Simulation summary

[r2SCAN+rVV10] freestanding Hf0.5Zr0.5O2 membrane with (011) faces and 8 cation layers, derived from the polar oIII polymorph (Pca2_1), bare slab strained biaxially to -3%, with c as the polar axis and Hf planes alternating with Zr planes (remark: not checked against measurements; it may have no barrier to the lower form; only metastable): spacing between cation layers 1 and 2 (counted from the polarization's positive face) = 1.929 Å, spacing between cation layers 2 and 3 (counted from the polarization's positive face) = 1.798 Å, spacing between cation layers 3 and 4 (counted from the polarization's positive face) = 1.814 Å, spacing between cation layers 4 and 5 (counted from the polarization's positive face) = 1.871 Å, spacing between cation layers 5 and 6 (counted from the polarization's positive face) = 1.797 Å, spacing between cation layers 6 and 7 (counted from the polarization's positive face) = 1.983 Å
[LAK on r2SCAN geometries] amorphous gallium-zinc oxide (2:1 Ga:Zn), O atom (bonded to 1 Ga and 2 Zn at 1.81 to 1.95 Å), undefected host, quenched structure no. 7 (remark: such values missed their lab check; a learned potential made the glass; the sign means little, as η is near 1): quadrupole coupling C_Q of ¹⁷O = -3.72 MHz
[rev-vdW-DF2 on r2SCAN+rVV10 geometries] amorphous-phase As2Se3, reaction As-Se + H2 → As-H + H-Se of one molecule with one As-Se bond, attack on the As of an AsSe3 unit at one 2.67 Å bond chosen for a low saddle point, leaving Se shared by 2 As with a bridging angle of 108° (remark: barely checked against measurements; a learned potential made the glass; probably about 0.2 eV too low, to judge by coupled cluster on molecules): transition-state energy (relative to the free gas and the empty glass) = 1.19 eV, activation barrier (from the molecule's lowest state beside the bond) = 0.86 eV
[DD-r2SCAN] 4H-silicon carbide, C_i–Ga_Si complex, most stable configuration of each charge state (remark: its two charges lie on unlike sites or axes; not checked against measurements): transition level above valence band (+1/0) = 1.66 eV, pressure coefficient of the transition level's height above the valence band (+1/0) = 0 meV/GPa, pressure coefficient of the transition level's depth below the conduction band (+1/0) = 3 meV/GPa
[r2SCAN on HSE06 geometries] monoclinic HfO2 (P21/c), vanadium (V, which isn't a vacancy) on Hf's site, charge 0, spin 1/2, about C1 symmetry: net spin on all the Hf atoms = 0.02 electrons, net spin on all the O atoms = -0.04 electrons, net spin on all the V atoms = 1.02 electrons
[rev-vdW-DF2 with HSE06 band edges] Al1 Ga3 P4 (P-43m), Zr_Ga, ordered alloy, chemical potentials referenced to the elemental phases (remark: not checked against measurements): formation energy with Fermi level in mid gap = 0.79 eV, most stable charge with Fermi level in mid gap = 1 e
[HSE06 on r2SCAN geometries] silicon (Fd-3m), Zr_i at the interstitial-type Frank partial, Burgers vector 1/3⟨111⟩, line along ⟨110⟩, fault plane (111), core structure: 5/7 ring, with every atom fourfold, one defect per 15.4 Å of line (remark: not checked against measurements): most stable charge state (at the core, Fermi level at mid-gap) = 0.00 e, most stable charge state (in the bulk, Fermi level at mid-gap) = 1 e, transition level above the bulk valence band (+1/0, at the core) = 0.50 eV, transition level above the bulk valence band (+3/+2, in the bulk) = 0.01 eV, transition level above the bulk valence band (+2/+1, in the bulk) = 0.16 eV, transition level above the bulk valence band (+1/0, in the bulk) = 0.95 eV
[r2SCAN] Ru at the Ir(111)/TaN(0001) coincidence interface with N-terminated WC-type TaN, one solute atom per 1.02 nm², with TaN strained 2.7% and 2.7% to fit a 16:13 surface-cell match at 13.9° rotation (remark: this method missed its lab check; an idealized interface, with no sites tried inside the TaN; the fracture surfaces are metastable): Rice-Wang change in the work of separation per solute atom (negative if embrittling) (solute on the TaN fracture surface) = 1.22 eV, change in the work of separation per area (solute on the TaN fracture surface) = 0.19 J/m²
[r2SCAN] Si3N4 (P31c), α-Si3N4-type structure, in shear on (11-20) along [0001], other stresses relaxed (remark: the indices depend on the axes' setting, which may be turned 180° about c from the usual one): lowest phonon frequency (of the zone-centre optical modes, negative if imaginary, at 28% shear strain) = 4.55 THz
[r2SCAN] zinc-blende InP (F-43m), C on P's site next to a vacancy of P, in its lowest form at each charge: transition level above valence band (+2/0) = 0.16 eV, pressure coefficient of the transition level's height above the valence band (+2/0) = -105 meV/GPa, pressure coefficient of the transition level's depth below the conduction band (+2/0) = 191 meV/GPa
[ωB97M-V/SMD//B3LYP-D4 with no outer waters] aqueous species Au(C2O4)2⁻, square planar, singlet, ligand bound by 4 carboxyl O; ligand, in any protonation state: oxalate: intrinsic atomic orbital charge on Au = 1.50 e, mean intrinsic atomic orbital charge per oxalate ligand = -1.25 e
[r2SCAN molecular dynamics] bare a-Al2O3 surface, one impact of a neutral 50 eV Ar atom, 0 K slab, normal-incidence trajectory whose line lies 0.79 Å from O 0.6 Å under the top and 0.88 Å from Al 1.2 Å under the top, taken at the projectile's force maximum (remark: one trajectory, not a mean; a learned potential made the glass): force on the projectile = 54.4 eV/Å, distance from the projectile to the nearest Al atom = 1.46 Å, depth of the projectile (below the host's highest atom, negative above it) = 0.06 Å, kinetic energy of the projectile = 14.11 eV
[LAK with a full core hole on r2SCAN geometries] InGaZnO4 in a low-density amorphous state at 4.75 g/cm³, O atom (of a hydroxyl; neighbours Zn at 1.91 Å (which has 3 O), Ga at 1.95 Å (4 O); H at 0.972 Å; 0.97 Å from the defect) at interstitial H (charge +1; as a hydroxyl; nearest metals Zn at 2.4 Å, Ga at 2.5 Å, Zn at 2.7 Å, Zn at 3.3 Å and Zn at 3.3 Å), convolved with a 1 eV broadening function, energies calibrated on the observed peak of ZnO (remark: not checked against measurements; a learned potential made the glass; includes a lasting rearrangement of the glass): peak cross-section of the O K-edge absorption (1st of 2 peaks) = 1.60 Mb, peak cross-section of the O K-edge absorption (2nd of 2 peaks) = 0.47 Mb
[r2SCAN] diffusion of P along the Cu(111)–TaN(0001) coincidence boundary, with Ta-terminated WC-type TaN, 4:3 supercell match, relative rotation 30°, with the strain (-0.6% and -0.6%) applied to TaN (remark: this method missed its lab check; an idealized interface): activation energy including any defect formation (along [-101]) = 0.82 eV, activation energy including any defect formation (along [1-21]) = 0.82 eV
[PBEsol on r2SCAN geometries] rhodium aluminide (Pm-3m), Li_Al (remark: not checked against measurements; may not be converged with the cell's size): solution energy (against bulk Li and bulk Al) = 0.54 eV
[LC-ωPBE-D3(BJ)/SMD//B3LYP-D4] CH3C(O)OOH + SiH(CH3)3 → CH3COOH + Si(OH)(CH3)3 (in water), undissociated species, c = 1 mol/L, pure H2O as implicit solvent only (remark: checked against only a few measurements): Gibbs energy of reaction at 25 °C = -440.6 kJ/mol
[HSE06] cubic scandium oxide (Ia-3), P_i, at the global minimum of its migration energy profile (remark: a rival form or path lies close; not checked against measurements): lowest principal value of the elastic dipole (positive if it expands the crystal) (charge -1, Fermi level at the valence band top) = 8.2 eV, middle principal value of the elastic dipole (positive if it expands the crystal) (charge -1, Fermi level at the valence band top) = 19.1 eV, highest principal value of the elastic dipole (positive if it expands the crystal) (charge -1, Fermi level at the valence band top) = 33.9 eV
[ωB97M-V/C-PCM//B3LYP-D4] the aqueous oxidation of the Si-H bond of SiH(CH3)2-H (a cluster model of hydrogen-rich SiC or SiCO) by HO2⁻, 3 further explicit waters, etchant at 1 mol/L, an alternative to the lowest path found, multistep oxidation (remark: this method missed its lab check): Gibbs energy barrier at 25 °C (largest rise from the reactants or any minimum reached first) = 85.2 kJ/mol
[HSE06 ΔSCF on r2SCAN geometries] ZB gallium arsenide, Si_Ga–As_Ga complex, charge +1, atom: Si with 4 As at 2.32 to 2.40 Å, part of the defect (remark: such values missed their lab check; one k-point can split like atoms by about 0.3 eV; the frozen core may make Si's shifts 10 to 20% too large): core-level Si 2p binding-energy shift (relative to Si on Ga's site at charge +1) = -0.22 eV
[RPBE on PBEsol geometries] zirconium (P63/mmc), substitutional Ti on the Zr site at a prismatic ⟨a⟩ edge dislocation, b = 1/3⟨11-20⟩, line direction [0001], slip plane (1-100), one defect per 10.2 Å of dislocation line (remark: the same calculation in r2SCAN missed its lab check in other metals): binding energy to the dislocation (positive if they attract) = 0.21 eV
[r2SCAN] amorphous indium-zinc oxide (1:3 In:Zn), Zn atom (bonded to 4 O; 2.93 Å from the defect) at an O vacancy holding one H (charge -1; as H on metal; the missing O was bonded to 1 In and 3 Zn; nearest metals Zn at 1.9 Å, Zn at 2.1 Å, Zn at 2.1 Å, In at 2.2 Å and Zn at 3.1 Å) (remark: such values missed their lab check; a learned potential made the glass; it may ionize in a larger cell; metals trap two of the electrons, and in HSE06 such forms are almost never as stable as charge +1): quadrupole coupling C_Q of ⁶⁷Zn = 16.3 MHz, field-gradient asymmetry η = 0.32
[RPBE//rev-vdW-DF2] Ru(cyclo[CH2CHCHCHCHCH])(CO)3 adsorbed on Ru(10-15) precovered with 5.9 CO per nm², A = 1.69 nm² (remark: the same calculation in rev-vdW-DF2 missed its lab check on clean surfaces; an adsorbate's ring lies on the surface, and has nearly left its metal; an adsorbed state may be short-lived): formation energy (against Ru(s), CH4(g), H2O(g) and H2(g)) = 12.60 eV, change in adsorption energy from the clean surface (positive if weaker) = 1.19 eV
[r2SCAN+rVV10] one In adatom on TiN(111) fully covered with NH at the bulk-continuation N sites (remark: this method missed its lab check on barriers; an idealized termination): hopping diffusion barrier in the easiest direction = 0.255 eV
[ωB97M-V//r2SCAN+rVV10] otherwise bare InAs(110), reaction C2H5* + H* → C2H6(g) (recombinative desorption) at two top atoms that face each other across a trough (In-C2H5 and As-H), surface supercell of 1.57 nm² (remark: r2SCAN+rVV10 missed its lab check on barriers): activation barrier = 1.22 eV, reverse barrier (from the adsorbed products) = 2.32 eV
[B2GP-PLYP-D3(BJ)//ωB97X-D3(BJ)] gas-phase dissociative ionization e⁻ + Hf(NMe2)(OEt) → Hf(OEt) + NMe2⁺ (rearranged) + 2 e⁻ (remark: not checked against measurements): thermochemical threshold energy at 0 K = 9.73 eV
[PBE0-D3(BJ)/SMD//B3LYP-D4] hydrolysis of the Si-Si bond in Si(OH)3-SiH2SiH3 (a cluster model of silicon) in aqueous solution, in neat water with 3 additional explicit waters, associative route (remark: this method missed its lab check): Gibbs energy barrier at 25 °C (largest rise from the reactants or any minimum reached first) = 85.3 kJ/mol, log10 of the Eyring rate per bond in s⁻¹ (25 °C, in pure water) = -2.2
[r2SCAN molecular dynamics] bare MgO(100), one impact of a neutral 15 eV Ar atom, incident along the normal, aimed at a point 0.1 Å from the highest atom, which is O, on a line that passes 0.09 Å from O at the top and 0.10 Å from Mg 2.1 Å below the top, slab at 0 K, depths below the host's highest atom, negative above it (remark: the total energy wasn't well conserved; one trajectory, not a mean): gain in potential energy (at 1.3 fs) = -0.03 eV, gain in potential energy (at 8.9 fs) = 0.08 eV, gain in potential energy (at 16.7 fs) = 1.12 eV, gain in potential energy (at 25.2 fs) = 5.32 eV, gain in potential energy (at 27.3 fs) = 6.10 eV, gain in potential energy (at 52.2 fs) = 10.17 eV
[PBEsol] polar orthorhombic (Pca21) HfO2 with Nd on 6.25% of the cation sites and compensating vacancies on 1.56% of the O sites, (001) film, 0% biaxial strain, Hf30Nd2O63 SQS cell, single domain, axis 1 = long axis, axis 3 ∥ P (fluorite reference) (remark: not checked against measurements): elastic constant C44 = 85 GPa, elastic constant C55 = 79 GPa, elastic constant C66 = 115 GPa
[HSE06 ΔSCF] GaN with Si3N4 films on its polar faces, Ga atom (bonded to 4 N at 1.84 to 2.03 Å; 1.8 Å from the defect's centre; 1.3 Å into the GaN from the interface at the N face (000-1) of GaN) at an N dangling bond (backed by three Ga) (charge -1; 0.8 Å into the GaN from the interface at the N face (000-1) of GaN) in a stack (remark: atoms' shifts narrowly missed their lab check; one small model of the interface): core-level Ga 2p binding-energy shift (relative to the mean line inside the GaN without the defect) = -0.42 eV
[PBEsol ΔSCF on r2SCAN+rVV10 geometries] clean Rh(111) surface, O atom (in C3NiO3; bonded to C; O-C 1.14 Å) of the adsorbed product of the step Ni(CO)4 → Ni(CO)3* + CO*, areal coverage of 1.01 per square nanometer (remark: not checked against measurements; the product may have lower forms; a charge-transfer final state, so the main line may lie higher): core-level O 1s binding-energy shift (relative to O bonded to C in gaseous Ni(CO)4, after adding the adsorbate-free surface's work function) = -2.44 eV
[ωB97M-V//ωB97X-D3(BJ)] the gas-phase protolysis WCl4F2 + HF → WCl3F3 + HCl (remark: this method missed its lab check on transition metals' reaction enthalpies): reaction enthalpy at 298 K = -36.2 kJ/mol, Gibbs energy of reaction at 100 °C and 1 bar = -41.7 kJ/mol, Gibbs energy of reaction at 200 °C and 1 bar = -43.2 kJ/mol, Gibbs energy of reaction at 300 °C and 1 bar = -44.8 kJ/mol, Gibbs energy of reaction at 400 °C and 1 bar = -46.3 kJ/mol
[r2SCAN on r2SCAN+rVV10 geometries] amorphous-phase GeSe2, one N2 molecule (remark: not checked against measurements; a learned potential made the glass; in some cells the top is approximate, as no saddle converged): barrier to permeation (highest point of the easiest path through the glass, relative to the free gas, median over 5 cells) = 0.86 eV